DFT results

| compound | symmetry | functional | remark | ΔH<sub>f</sub> [eV atom⁻¹] | measured |
|---|---|---|---|---|---|
| ZnCdSi2P3As | P1 | vdW-DF3-opt2 | - | -0.22 | - |
| Ga3AlPBi3 | Pmm2 | PET-MAD-S 1.6 (machine-learned potential) | - | -0.10 | - |
| Au<sub>2</sub>V<sub>5</sub>Zr | #115 | PET-OMat-S (machine-learned potential) | - | -0.04 | - |
| AgAuNi<sub>10</sub> | #12 | HSE06 | doubtful: the cell isn't fully relaxed | -0.04 | - |
| PbS<sub>3</sub>Sr<sub>2</sub> | #164 | HSE06 | doubtful: it includes the strain energy of another functional's geometry | -1.71 | - |
| CdO<sub>4</sub>Zn<sub>3</sub> | #166 | PBEsol | - | -1.28 | - |
| In2Ga2As3Sb | Amm2 | r²SCAN+SOC | - | -0.33 | - |
| Pt<sub>3</sub>S<sub>4</sub>SeTe | #8 | MS-B86bl | doubtful: it includes the strain energy of another functional's geometry | -0.28 | - |
| diniobium carbide (Nb<sub>2</sub>C) | #58 | rev-vdW-DF2 | - | -0.57 | Nb2C (Co2N type): formation enthalpy -44.5 kcal/mol (298 K) |
| HfTaMoRu | P4mm | PBEsol | - | -0.36 | - |
| La<sub>2</sub>O<sub>3</sub>Y | #164 | PBEsol | - | -3.02 | - |
| NS<sub>3</sub>Sc<sub>4</sub> | #65 | TM | - | -1.96 | - |
| Au<sub>2</sub>Cd<sub>3</sub>Mg<sub>3</sub>Pt<sub>4</sub> | #139 | HSE06 | - | -0.61 | - |
| CuPdSc<sub>2</sub> | #123 | RPA@r²SCAN | - | -0.60 | - |
| HfPTi | #189 | WC | - | -1.19 | - |
| Al<sub>4</sub>AsP<sub>2</sub>Sb | #160 | PBEsol | - | -0.37 | - |
| Pt<sub>2</sub>TaZn | #25 | LDA | doubtful: it includes the strain energy of another functional's geometry | -0.50 | - |
| Ba<sub>3</sub>O<sub>9</sub>Sc<sub>4</sub> | #148 | PBEsol | - | -3.33 | - |
| L21 MnFe2Ga | Fm-3m | PET-OMat-S (machine-learned potential) | not the ground state | -0.08 | - |
| AuCaLi | #44 | r2SCAN | - | -0.55 | - |
| Br<sub>6</sub>KPb<sub>2</sub>Tl | #146 | MACE-MPA-0 (machine-learned potential) | - | -1.25 | - |
| Al<sub>8</sub>BaSr<sub>3</sub> | #156 | OFR2 | - | -0.26 | - |
| CsRb3Br8 | Cm | PBEsol | - | -1.36 | - |
| PbS<sub>4</sub>Sr<sub>3</sub> | #47 | PBEsol | - | -1.80 | - |
| Ti2FeIr2PdAl2 | P-4m2 | LDA | doubtful: it includes the strain energy of another functional's geometry | -0.82 | - |
| CCaCsFO<sub>3</sub> | #187 | SevenNet-l3i5 (machine-learned potential) | - | -2.40 | - |
| BaN<sub>2</sub>Nb<sub>2</sub>O<sub>4</sub>Pb | #107 | LAK | doubtful: it includes the strain energy of another functional's geometry | -2.21 | - |
| Ni<sub>2</sub>PtSc<sub>3</sub> | #164 | LDA | - | -0.77 | - |
| AgAl<sub>2</sub>Pd | #123 | r2SCAN | - | -0.46 | - |
| Au<sub>2</sub>S<sub>4</sub>SnZn | #121 | PET-OMAD-S+D3(BJ) (machine-learned potential) | - | -0.28 | - |
| Al<sub>6</sub>CuLa<sub>2</sub>Si | #99 | LAK | - | -0.45 | - |
| BGaInP<sub>3</sub> | #44 | PBEsol | - | -0.07 | - |